Computed values

Calculations on an O atom (bonded to 3 In; 2.78 Å from the defect) at an O vacancy holding two H (charge +2; as one H on metal and a hydroxyl; the missing O was bonded to 4 In; nearest metals In at 2.1 Å, In at 2.3 Å, In at 2.5 Å, In at 2.6 Å and Ga at 3.3 Å) in amorphous indium gallium zinc oxide with an atomic ratio of In:Ga:Zn = 4:1:1 with DFT (r2SCAN) (remark: such values missed their lab check; a learned potential made the glass) yield a ¹⁷O quadrupolar coupling constant C_Q of 5.41 MHz and an EFG tensor asymmetry of 0.25.
Calculations on In-doped m-ZrO2 (P21/c), 6.25 cat% In, with 1.56% compensating O vacancies (+2% biaxial strain relative to the polar phase's (001) plane, lowest-energy orientation for this phase, one Zr30In2O63 SQS cell) with DFT (PBEsol) (remark: not checked against measurements) yield a relative energy with respect to the ferroelectric Pca2_1 film of -79.0 meV per formula unit.